Calculated properties

Task: estimate the r²SCAN result for Hf2Pd3Cu4 in C2/m.
Answer: cell volume per atom 14.6 A^3/atom